DFT results

HISS run on V_Si near the interface of 4H-SiC with SiO2 on both polar c-plane faces, in 4H-SiC at a depth of 1.3 Å from its C-face (000-1) interface with SiO2 (no. 2), 4 C in the site's first shell (remark: one site in one model; the defect moves or rebonds away from this site; the same calculation in HSE06 missed its lab check) finished: ε(+2/+1) − E_VBM, 4H-SiC = 1.34 eV, ε(+1/-1) − E_VBM, 4H-SiC = 2.94 eV